Calculated properties

When Lu2BiO4Br [P4mm] is calculated with r2SCANh, the net moment is 0.00 μB per atom.

We ran GGA-PBEsol on Zr3P [Pnma] and found that its net moment is 0.00 μB per atom.

We ran r2SCAN+rVV10 on Na2PbS2 [Pbcn] and found that its net moment is 0.00 μB per atom.

When K2Pd3O6 [P-1] is calculated with r²SCAN (remark: the magnetic order is undecided), the net moment is 0.00 μB per atom.

When CrPtSb [F-43m] is calculated with GGA-PBE, the net moment is 1.06 μB per atom.

When Al2Si2O7 [P-1] is calculated with r²SCAN, the net moment is 0.00 μB per atom.

When Rb2Mn2OSe2 [I4/mmm] is calculated with r²SCAN, the net moment is 0.00 μB per atom.

When Lu2TaC2 [P-3m1] is calculated with r2SCAN+rVV10, the net moment is 0.00 μB per atom.

When Mg2Ni6BH [P4/mmm] is calculated with r²SCAN, the net moment is 0.00 μB per atom.

We ran r²SCAN on AlB2-type lutetium diboride and found that its net moment is 0.00 μB per atom.

When Sr4HgCdPb2 [P4/mmm] is calculated with r²SCAN, the net moment is 0.00 μB per atom.

When Li2CaGe [F-43m] is calculated with r²SCAN, the net moment is 0.00 μB per atom.

We ran r²SCAN on Cs3PO3S [Pnma] and found that its net moment is 0.00 μB per atom.

We ran r²SCAN on PtRuTe4 [P2/m] and found that its net moment is 0.00 μB per atom.

We ran r²SCAN on Zr3Cr4Ge4 [I4/mmm] and found that its net moment is 0.00 μB per atom.

When Hf2CoP [P21/m] is calculated with r²SCAN, the net moment is 0.00 μB per atom.